With kinetic Monte Carlo on BEEF-vdW (VASP), we obtain for O on Zr(0001) exposed to 1 L O2 at 450 K an oxygen coverage of 0.21 ML.
Calculations on the Σ13(320) boundary of Mo with S segregated to the compact substitutional site with LDA (SIESTA, on a learned potential's structure, single-ζ) yield a specific resistance of 0.7916 fΩ m².
With PET-MAD (a learned potential), we obtain for a Ru (10-12) grain boundary with C at interstitial site 2 and substitutional S at the tight site a segregation energy per defect of -0.664 eV and an excess volume of 0.960 Å.
Calculations on the Ga-for-Si substitution at plane 4, site 2 (4-fold coordinated by Si) in a-Co0.50Si0.50-on-Si contact sample 2 with r2SCAN (our DFT code, unrelaxed, k points: 4) yield a segregation energy from the bulk of -0.193 eV and a shift of the electron barrier of 0.414 eV.
With r2SCAN (our DFT code, unrelaxed, spin orbit: False), we obtain for sample 10 of the Si0.5Ge0.5/amorphous Ti0.50(Si,Ge)0.50 junction with Si replaced by In at site 3 of plane 2 (neighbour shell of 1 Ti, 1 Ge and 3 Si) a segregation energy from the bulk of -0.38 eV and a shift of the electron barrier of 0.153 eV.
With a tunnelling model on r2SCAN (VASP, relaxed), we obtain for B in a void on the film side of the a-Ti0.50Si0.50/Si interface (sample 1, site 2, coordinated by 1 Ti and 3 Si) a log10 of the contact resistivity in Ω cm² of -8.60.
With r2SCAN (VASP, on a learned potential's structure), we obtain for an elementary boron diffusion step from O to O past Si(III) in noncrystalline SiO2 with an oxygen monovacancy (site 60, Si-O-Si bridges of 127° and 119°) an energy change in the hop of -0.471 eV and a migration barrier of 1.33 eV.
Calculations on Ir Σ3(112) with C_i at GB site 1 with PET-MAD (a learned potential) yield a segregation energy per defect of -0.777 eV, a boundary energy of 0.157 J/m² and an excess volume of 0.535 Å.
With r2SCAN (our DFT code, relaxing), we obtain for a (10-11) grain boundary in Ru with B in hole 1 a segregation energy per defect of -1.15 eV, a boundary energy of -0.8 J/m², an excess volume of 0.521 Å and a specific resistance of 0.5476 fΩ m².
With PET-MAD (a learned potential), we obtain for the O–Si⁴⁺–O hop of H around site 1 (∠Si–O–Si = 118° and 170°) in model A of a thick, rough Si(001)–SiO2 interface at strain ε = -1.5% a formation energy relative to the atom in crystalline Si of -0.202 eV and a migration barrier of 1.11 eV.
With PET-MAD (a learned potential), we obtain for Be migration along the Si⁰–Si²⁺–O path at the Si(001)/SiO2 interface (model A, entry 3, Si–Si distance 2.40 Å, Si–O–Si angle 126°) an energy change in the hop of -1.54 eV and a migration barrier of 0.477 eV.
Calculations on a 2-fold supercell of the Σ11(113) copper grain boundary with sulfur in interstice 2 and oxygen replacing the host atom at the tight site with LDA (SIESTA, on a learned potential's structure, single-ζ) yield a specific resistance of 1.548 fΩ m².
Calculations on the insertion of GeCl(NH2) into H3C-SnH3 with ωB97M-V (PySCF, def2-TZVPD, basis: jun-cc-pV(T+d)Z) yield an insertion barrier of 142.49 kJ/mol and a reaction energy of -66.84 kJ/mol.
Calculations on nitrogen migrating across the O–Si(IV)–O unit around site 2 in SiO2 glass (model A, 119° and 171° Si–O–Si bridges) with HSE06 yield an energy change in the hop of -0.0593 eV and a migration barrier of 2.69 eV.
With r2SCAN (our DFT code), we obtain for oxygen on Ti(0001) at -4% strain a O adsorption energy at 1/4 ML of -6.26 eV and a change in work function at 1/4 ML of -0.14 eV.
With HSE06, we obtain for Si hopping along C(for Si³⁺)-O-Si⁴⁺ at a Si(001)/SiO2 interface, model B (across 1: Si-O-Si 123°) at -2.0% strain an energy change in the hop of 1.91 eV and a migration barrier of 3.07 eV.
Calculations on atomic oxygen on an Al monolayer on Ag/Al(111) at a strain of -0.5% with BEEF-vdW (VASP, free layers: 2, k points: 12, layers: 6) yield a O adsorption energy at 1/4 ML of -4.17 eV, a O adsorption energy from 1/4 to 1/2 ML of -4.54 eV, a O adsorption energy from 1/2 to 1 ML of -5.04 eV, a change in work function at 1/4 ML of 0.23 eV and a upright O vibration at 1/4 ML of 381 cm⁻¹.
Calculations on H hopping along O-Si⁴⁺-CH2(for O) in amorphous SiO2, model E (around 31: Si-O-Si 120° and 120°) with PET-MAD (a learned potential) yield a formation energy relative to the atom in crystalline Si of -0.59 eV and a migration barrier of 1.37 eV.
With a tunnelling model on r2SCAN (VASP, relaxed), we obtain for a-Ti0.50Si0.50/Si contact sample #6 with Si-site As in the film (site #10, neighbors 4 × Ti, 4 × Si) a log10 of the contact resistivity in Ω cm² of -9.29.
With PET-MAD (a learned potential), we obtain for Ge hopping along Si¹⁺-NH(for O)-C(for Si²⁺) at a Si(110)/SiO2 interface, model A (across 10: Si-O-Si 139°) an energy change in the hop of -0.358 eV and a migration barrier of 1.19 eV.
With PET-MAD (a learned potential), we obtain for atomic oxygen on a Ru monolayer on Ti/Ru(0001) at a strain of +8% a O adsorption energy at 1/4 ML of -4.46 eV, a O adsorption energy from 1/4 to 1/2 ML of -3.68 eV, a O adsorption energy from 1/2 to 1 ML of -2.82 eV and a upright O vibration at 1/4 ML of 367 cm⁻¹.
Calculations on the Ru (20-23) GB co-doped with O (interstitial positions 1 and 2) and S (small-volume substitutional position) with PET-MAD (a learned potential) yield a segregation energy per defect of -1.54 eV, a boundary energy of -0.946 J/m² and an excess volume of 0.975 Å.
Calculations on Al(SiH3) insertion into H3Si-OH with ωB97M-V (PySCF) yield a binding energy of the complex of 49.02 kJ/mol, an insertion barrier of 2.73 kJ/mol and a reaction energy of -164.13 kJ/mol.
Calculations on Sb for Ge in plane 4 (site 3, with 1 Ge and 3 Si as neighbours) at a contact of amorphous Ti0.50(Si,Ge)0.50 on Si0.5Ge0.5, sample 4 with HSE06 with spin–orbit coupling yield a segregation energy from the bulk of -0.494 eV and a shift of the electron barrier of -0.519 eV.
Calculations on a Σ19(331) grain boundary in Rh with F for its roomy atom with PET-MAD (a learned potential) yield a segregation energy per defect of -2.09 eV, a boundary energy of -0.908 J/m² and an excess volume of 0.874 Å.
Calculations on Sb for Si in plane 2 (site 1, with 4 Si as neighbours) at a contact of amorphous Co0.50Si0.50 on Si, sample 2 with a tunnelling model on r2SCAN (VASP, relaxed) yield a log10 of the contact resistivity in Ω cm² of -9.23.
Calculations on O adsorbed on monolayer Ru on Pt(111) after exposure to 300 L of O2 at 450 K with r2SCAN (VASP, hop ceiling: 10) yield an adsorption energy of the last O atoms of -2.17 eV and a mean O adsorption energy of -2.76 eV.
With r2SCAN (our DFT code, relaxing), we obtain for a Σ3(111) grain boundary in Cu with C in hole 2 and C in hole 3 and its roomy atom taken out and its tight atom taken out, in a 2-fold cell a segregation energy per defect of -0.777 eV, a boundary energy of -1.10 J/m², an excess volume of 4.04 Å and a specific resistance of 2.293 fΩ m².
Calculations on a Σ5(310) grain boundary in Mo with C in hole 1 and C in hole 3 and S for its tight atom with PET-MAD (a learned potential) yield a segregation energy per defect of -1.83 eV and an excess volume of 1.46 Å.
Calculations on a (20-23) grain boundary in Ru with interstitial O at site 3 with r2SCAN yield a segregation energy per defect of -1.04 eV, a boundary energy of 1.22 J/m², an excess volume of 0.517 Å and a specific resistance of 0.9798 fΩ m².
Calculations on a (10-12) grain boundary in ruthenium with carbon occupying interstice 1 and replacing the host atom at the compressed site with PET-MAD (a learned potential) yield a segregation energy per defect of -0.68 eV and an excess volume of 0.624 Å.
Calculations on a Σ = 5 (310) boundary in copper containing sulfur in interstitial void 1 with r2SCAN yield a segregation energy per defect of -0.735 eV, a boundary energy of 0.386 J/m², an excess volume of 0.894 Å and a specific resistance of 0.9166 fΩ m².